First-principles data

- Sc5WRu6 [Cmmm]: r2SCAN, harmonic lowest optical phonon at Γ (negative if imaginary) by r2SCAN 108 cm⁻¹, highest phonon at Γ without the LO shift by r2SCAN 321 cm⁻¹, lowest phonon among the waves that double the cell (negative if imaginary) by r2SCAN 60 cm⁻¹, most imaginary phonon (negative, or 0 if there is none) by r2SCAN 0 cm⁻¹, top of the phonon spectrum by r2SCAN 324 cm⁻¹, mean phonon frequency by r2SCAN 191 cm⁻¹
- ordered Cd0.9375Zn0.0625O [Im-3m, No. 229], element: Zn: r2SCAN, harmonic lowest optical phonon at Γ (negative if imaginary) by r2SCAN 94 cm⁻¹, highest phonon at Γ without the LO shift by r2SCAN 448 cm⁻¹, lowest phonon among the waves that double the cell (negative if imaginary) by r2SCAN 61 cm⁻¹, most imaginary phonon (negative, or 0 if there is none) by r2SCAN 0 cm⁻¹, top of the phonon spectrum by r2SCAN 484 cm⁻¹, mean phonon frequency by r2SCAN 229 cm⁻¹
- KAu2Cd3 [P6/mmm, No. 191]: r2SCAN, harmonic lowest optical phonon at Γ (negative if imaginary) by r2SCAN 47 cm⁻¹, highest phonon at Γ without the LO shift by r2SCAN 156 cm⁻¹, lowest phonon among the waves that double the cell (negative if imaginary) by r2SCAN 9 cm⁻¹, most imaginary phonon (negative, or 0 if there is none) by r2SCAN 0 cm⁻¹, top of the phonon spectrum by r2SCAN 175 cm⁻¹, mean phonon frequency by r2SCAN 86 cm⁻¹
- ordered Mg0.5Cd0.5Te [P-4m2, No. 115]: r2SCAN+rVV10, harmonic lowest optical phonon at Γ (negative if imaginary) by r2SCAN 43 cm⁻¹, highest phonon at Γ without the LO shift by r2SCAN 260 cm⁻¹, lowest phonon among the waves that double the cell (negative if imaginary) by r2SCAN 28 cm⁻¹, most imaginary phonon (negative, or 0 if there is none) by r2SCAN 0 cm⁻¹, top of the phonon spectrum by r2SCAN 284 cm⁻¹, mean phonon frequency by r2SCAN 131 cm⁻¹
- MnTi15S32 [R-3m]: r2SCAN, harmonic lowest optical phonon at Γ (negative if imaginary) by r2SCAN -57 cm⁻¹, highest phonon at Γ without the LO shift by r2SCAN 381 cm⁻¹, lowest phonon among the waves that double the cell (negative if imaginary) by r2SCAN 38 cm⁻¹, most imaginary phonon (negative, or 0 if there is none) by r2SCAN -57 cm⁻¹, top of the phonon spectrum by r2SCAN 388 cm⁻¹
- TlPd2Se3 [P-3m1, No. 164], element: Tl: r2SCAN+rVV10, harmonic lowest optical phonon at Γ (negative if imaginary) by r2SCAN 51 cm⁻¹, highest phonon at Γ without the LO shift by r2SCAN 235 cm⁻¹, lowest phonon among the waves that double the cell (negative if imaginary) by r2SCAN 30 cm⁻¹, most imaginary phonon (negative, or 0 if there is none) by r2SCAN 0 cm⁻¹, top of the phonon spectrum by r2SCAN 239 cm⁻¹, mean phonon frequency by r2SCAN 138 cm⁻¹
- Ba3Y2O6 [I4/mmm, No. 139]: r2SCAN, harmonic lowest optical phonon at Γ (negative if imaginary) by r2SCAN 41 cm⁻¹, highest phonon at Γ without the LO shift by r2SCAN 572 cm⁻¹, lowest phonon among the waves that double the cell (negative if imaginary) by r2SCAN -83 cm⁻¹, most imaginary phonon (negative, or 0 if there is none) by r2SCAN -83 cm⁻¹, top of the phonon spectrum by r2SCAN 662 cm⁻¹
- Ag3MgF6 [P21/c, No. 14]: harmonic phonons (r2SCAN, with PBEsol+U's Born charges) lowest optical phonon at Γ (negative if imaginary) by r2SCAN 43 cm⁻¹, highest phonon at Γ without the LO shift by r2SCAN 468 cm⁻¹, lowest phonon among the waves that double the cell (negative if imaginary) by r2SCAN -2 cm⁻¹, top of the phonon spectrum by r2SCAN 513 cm⁻¹
- Ta3AlC2 MAX phase: r2SCAN, harmonic lowest optical phonon at Γ (negative if imaginary) by r2SCAN 50 cm⁻¹, highest phonon at Γ without the LO shift by r2SCAN 698 cm⁻¹, lowest phonon among the waves that double the cell (negative if imaginary) by r2SCAN 32 cm⁻¹, most imaginary phonon (negative, or 0 if there is none) by r2SCAN 0 cm⁻¹, top of the phonon spectrum by r2SCAN 703 cm⁻¹, mean phonon frequency by r2SCAN 339 cm⁻¹
- ScWN2 [P-1, No. 2]: r2SCAN+rVV10, harmonic lowest optical phonon at Γ (negative if imaginary) by r2SCAN 149 cm⁻¹, highest phonon at Γ without the LO shift by r2SCAN 730 cm⁻¹, lowest phonon among the waves that double the cell (negative if imaginary) by r2SCAN 99 cm⁻¹, most imaginary phonon (negative, or 0 if there is none) by r2SCAN 0 cm⁻¹, top of the phonon spectrum by r2SCAN 745 cm⁻¹, mean phonon frequency by r2SCAN 394 cm⁻¹
- Pt7Ge [Fm-3m]: r2SCAN, harmonic lowest optical phonon at Γ (negative if imaginary) by r2SCAN -26 cm⁻¹, highest phonon at Γ without the LO shift by r2SCAN 199 cm⁻¹, lowest phonon among the waves that double the cell (negative if imaginary) by r2SCAN 11 cm⁻¹, most imaginary phonon (negative, or 0 if there is none) by r2SCAN -26 cm⁻¹, top of the phonon spectrum by r2SCAN 199 cm⁻¹
- cubic Nb3Sn: r2SCAN, harmonic lowest optical phonon at Γ (negative if imaginary) by r2SCAN 84 cm⁻¹, highest phonon at Γ without the LO shift by r2SCAN 203 cm⁻¹, lowest phonon among the waves that double the cell (negative if imaginary) by r2SCAN 33 cm⁻¹, most imaginary phonon (negative, or 0 if there is none) by r2SCAN 0 cm⁻¹, top of the phonon spectrum by r2SCAN 205 cm⁻¹, mean phonon frequency by r2SCAN 142 cm⁻¹